Calculated properties

[DFT-LDA] Ta3Mo2Fe in P4/mmm, (110) surface, 8.9 Å film: DOS within ~0.2 eV of EF = 0.886 states/eV per atom, spin polarization ratio near the Fermi energy = 1.57 %, largest on-site spin moment = 1.160 μB
[r2SCAN+SOC] Zn4Ir2Ca in I4/mmm: DOS within ~0.2 eV of EF = 0.504 states/eV per atom
[GGA-PBEsol] Al3Cu4W in P4/mmm, (110) surface, 5.8 Å thick film: DOS within ~0.2 eV of EF = 0.401 states/eV per atom
[HSE06 hybrid DFT] AlCuRh2 in Fm-3m: DOS within ~0.2 eV of EF = 0.471 states/eV per atom, Fermi-surface average of vF = 7.170 10⁵ m/s
[r2SCAN+SOC] RhPt3Pd3 in R-3, (10-11) surface, 11.4 Å film: DOS within ~0.2 eV of EF = 1.718 states/eV per atom
[MGGAC] CuIrTi4 in P4/mmm, (110) surface, 8.5 Å thick film: DOS within ~0.2 eV of EF = 0.811 states/eV per atom
[r2SCAN meta-GGA] Zn8Pd in I4/mmm, (110) surface, 11.5 Å thick film: DOS within ~0.2 eV of EF = 0.276 states/eV per atom
[r2SCAN-L] ScZr2In3 in Cmmm: DOS within ~0.2 eV of EF = 0.782 states/eV per atom
[GGA-PBEsol] W2Ti2CN in I-4m2: DOS within ~0.2 eV of EF = 0.709 states/eV per atom, Voigt–Reuss–Hill shear modulus = 98.69 GPa, Hill-averaged Young's modulus = 259.7 GPa, elastic constant C11 = 468.1 GPa, elastic constant C12 = 211.2 GPa, elastic constant C13 = 149.0 GPa
[r2SCAN+SOC] RhMo2Ta3 in Cmmm: DOS within ~0.2 eV of EF = 0.396 states/eV per atom
[DFT-LDA] AlIrO4 in Cmmm, (100) surface, 6.2 Å thick film: DOS within ~0.2 eV of EF = 0.461 states/eV per atom
[r2SCAN meta-GGA] InZr5 in Cmmm, (100) surface, 4.4 Å thick film: DOS within ~0.2 eV of EF = 1.322 states/eV per atom
[r2SCAN meta-GGA] Ni2Zn2Ge in P-3m1, (10-10) surface, 6.8 Å film: DOS within ~0.2 eV of EF = 0.519 states/eV per atom
[HSE06 hybrid DFT] RuSr2LiO6 in I4/m: DOS within ~0.2 eV of EF = 0.233 states/eV per atom, spin polarization ratio near the Fermi energy = 100 %, largest on-site spin moment = 0.665 μB
[r2SCAN meta-GGA] Cu5Ta in P4/mmm, (110) surface, 7.7 Å thick film: DOS within ~0.2 eV of EF = 0.588 states/eV per atom
[GGA-PBEsol] In2La6Sb in P-62m, (10-10) surface, 15.1 Å thick film: DOS within ~0.2 eV of EF = 1.593 states/eV per atom
[r2SCAN+SOC] Al2AgSrSi in Imm2, (010) surface, 10.9 Å thick film: DOS within ~0.2 eV of EF = 0.345 states/eV per atom
[HSE06 hybrid DFT] Cu2MoTi5 in I4/mmm, (100) surface, 8.9 Å thick film: DOS within ~0.2 eV of EF = 0.888 states/eV per atom
[GGA-PBEsol] PdNi4, (110) film, about 8 Å thick ({210} on the underlying cubic axes): DOS within ~0.2 eV of EF = 1.746 states/eV per atom, spin polarization ratio near the Fermi energy = -78.25 %, largest on-site spin moment = 0.806 μB
[HISS] BaSbAs in P21/m, (010) surface, 4.3 Å thick film: DOS within ~0.2 eV of EF = 0.929 states/eV per atom
[r2SCAN meta-GGA] GaZn2Rh in P63/mmc, (0001) surface, 11.9 Å thick film: DOS within ~0.2 eV of EF = 0.473 states/eV per atom
[rev-vdW-DF2] BaPtGa in P4/nmm, (100) surface, 6.9 Å film: DOS within ~0.2 eV of EF = 0.628 states/eV per atom
[DFT-LDA] Cu2P in Fm-3m, (111) surface, 12.5 Å film: DOS within ~0.2 eV of EF = 0.435 states/eV per atom
[r2SCAN meta-GGA] FePt4Pd in P4/mmm, (110) surface, 5.8 Å film: DOS within ~0.2 eV of EF = 1.086 states/eV per atom, spin polarization ratio near the Fermi energy = -18.02 %, largest on-site spin moment = 3.548 μB